Calculated properties

r²SCAN+rVV10 gives I6 In1 K2 Rb3 [C2/m, #12] an average Bader charge of Rb of 0.82 e, an average Bader charge of K of 0.83 e, an average Bader charge of In of 0.64 e and an average Bader charge of I of -0.79 e.
r²SCAN+rVV10 gives Cl8 Cs1 Cu1 Hg2 [P-1, #2] a formation energy relative to the convex hull of 52 meV/atom, a cohesion energy of 2.42 eV per atom, a calculated density of 4.29 g cm⁻³ and a formation energy E_f calculated with spin–orbit coupling (SOC) of -1.009 eV per atom.
r2SCAN predicts that Mg2 Pt2 Zn3 [C2/m, #12] has an unscreened Drude plasma energy of 5.76 eV, a smallest principal Drude plasma energy ħω_p of 4.56 eV, a lowest-energy plasmon of 15.06 eV, a plasmonic figure of merit −ε′/ε″ at 633 nm of 0.12, an α_s (opaque sample) of 35 % and a visible transmittance T_vis at a film thickness of 10 nm of 25 %.
r2SCAN gives Pt8Ga2Ge [C2/m] an orbital-resolved DOS at E_F for Pt 5d (eV⁻¹ per Pt atom) of 0.43, an orbital-resolved DOS at E_F for Ga 4s (eV⁻¹ per Ga atom) of 0.052, an orbital-resolved DOS at E_F for Ga 4p (eV⁻¹ per Ga atom) of 0.19, an orbital-resolved DOS at E_F for Ge 4s (eV⁻¹ per Ge atom) of 0.071 and an orbital-resolved DOS at E_F for Ge 4p (eV⁻¹ per Ge atom) of 0.14.